DFT results

high quartz (SiO2) by DFT-PBE → electron effective mass 0.52 m_e [experimental value: SiO2 (amorphous): electron mass = 0.5 m_e (film, tunnelling effective mass, thermally grown thin oxide, Fowler-Nordheim tunnelling)]
ScInN2 [P4/mmm] by RPBE+SOC (remark: doubtful: the gap is so narrow that the bands may be inverted) → electron effective mass 0.08 m_e
In5PAs4 [R3m] by DFT (r2SCAN) (remark: doubtful: the gap is so narrow that the bands may be inverted) → electron effective mass 0.02 m_e
HfPtSi [F-43m] by DFT-PBE → electron effective mass 1.03 m_e
Al3Ga2PAs4 [R3m] by PBE+D3(BJ) → electron effective mass 0.08 m_e
Al7Ga2P3As6 [Cm], ε_[100] = -4.5%, uniaxial by GLLB-SC → electron effective mass 0.36 m_e
Mg2GeO2Se2 [Cm] by vdW-DF-C09 → electron effective mass 0.27 m_e
Cs2PtC2 [P-3m1], +4.5% uniaxial strain along [0001] by SCAN → electron effective mass 0.42 m_e
Al2PAs [R3m] by DFT-PBE → electron effective mass 0.33 m_e
Ga6Al2P7As [P3m1] by DFT-PBEsol → electron effective mass 0.29 m_e
8H-ZnS, biaxial ε∥ = -1%, (0001) plane by PBEsol+D3(BJ) → electron effective mass 0.17 m_e [experimental value: unstrained ZnS (phase not stated): electron mass = 0.27 m_e]
Sr2PbTiO6 [Amm2] by DFT (r2SCAN) → electron effective mass 0.65 m_e